Simulation summary

According to PBEsol + a Boltzmann size-effect model, LaCu2Si2 (I4/mmm) (averaged over orientations, single crystal with fully diffuse surfaces) (remark: not checked against measurements; its bulk resistivity comes from a calculation that missed its lab check) has a 295 K resistivity of a square nanowire, 5 nm × 5 nm cross-section of 41.3 μΩ-cm, a 295 K resistivity of a square nanowire, 10 nm × 10 nm cross-section of 26.6 μΩ-cm, a 295 K resistivity of a square nanowire, 20 nm × 20 nm cross-section of 19.1 μΩ-cm and a 295 K resistivity of a square nanowire, 50 nm × 50 nm cross-section of 14.6 μΩ-cm.
At the r2SCAN + a Boltzmann size-effect model level, Ni2AuSn4 (R-3m) ((10-11) top surface, current in that plane and perpendicular to [-12-10], single crystal with fully diffuse surfaces) (remark: not checked against measurements; its bulk resistivity comes from a calculation that missed its lab check) shows a 295 K resistivity of a square nanowire, 5 nm × 5 nm cross-section of 93.3 μΩ-cm, a 295 K resistivity of a square nanowire, 10 nm × 10 nm cross-section of 54.7 μΩ-cm and a 295 K resistivity of a square nanowire, 20 nm × 20 nm cross-section of 35.5 μΩ-cm.